DFT results

[DFT (PBEsol)] RbKNaP (space group F-43m): lowest optical phonon frequency at Γ (imaginary shown as negative) = 89.28 1/cm, birefringence Δn (ne − no) = 0.000
[DFT (PBEsol)] tetragonal Ga3AsBi2 (space group I-4m2): mean density of states in a window of roughly ±0.2 eV centred on EF = 0.089 states/eV per atom
[HSE06 hybrid DFT] rhombohedral ordered BeS0.2Te0.8 (space group R3m): lowest optical phonon frequency at Γ (imaginary shown as negative) = 50.61 1/cm
[rVV10] monoclinic Ga3Li3SSe5 (space group Cm): mean density of states in a window of roughly ±0.4 eV centred on EF = 0.478 states/eV per atom
[r2SCAN+SOC] monoclinic In3Sc2YTe4S2 (space group C2): atomic volume = 29.4 Å3/atom
[HSE06 hybrid DFT] cubic RhRuFeGe (space group F-43m) (remark: without LO-TO splitting): highest phonon wavenumber at q = 0 (without LO–TO splitting) = 241 1/cm
[AM05] Ge5Sn3 (space group R3m): atomic volume = 27.9 Å3/atom
[PET-MAD-S 1.6 (machine-learned potential)] monoclinic ordered In0.5Al0.5Se (space group C2/c): heat of formation = -0.81 eV atom⁻¹
[TASK] orthorhombic ordered Mg0.4Zn0.6S (space group Imm2): computed direct gap Eg,dir = 4.370 eV
[HSE03] hexagonal Cu3Pd (space group P63/mmc): computed E_gap = 0.00 eV; vs lab value: Cu3Pd (Fm-3m): band gap 0 eV (a metal, no gap)
[DFT (PBEsol)] rhombohedral ordered Rb2S0.5Se0.5 (space group R-3m) (remark: doubtful): mh* (harmonic average over directions) = 2.622 m_0
[HSE06 hybrid DFT] trigonal RuSrTeO6 (space group P312), -0.8% uniaxial strain along [0001]: lattice parameter a = 5.225 angstrom, c-axis length = 5.338 angstrom, mass density = 5.425 g/cm3, average nearest-neighbor distance ⟨dNN⟩ = 2.004 angstrom, min. Ru–1NN distance = 1.985 angstrom, maximum first-shell bond length around ruthenium = 1.985 angstrom
[optB88-vdW] tetragonal ScZn2LiSe4 (space group I-42m) (remark: doubtful: it includes the strain energy of another functional's geometry): heat of formation = -1.08 eV atom⁻¹
[DD-RSH-CAM] Zn2GeSiN4 (space group I-4): computed direct gap Eg,dir = 4.706 eV
[SevenNet-0 (machine-learned potential)] trigonal PdKS6Br (space group P312): atomic volume = 35.9 Å3/atom
[r2SCAN meta-GGA] cubic zirconium disulfide (ZrS2) (space group Fd-3m): atomic volume = 23.8 Å3/atom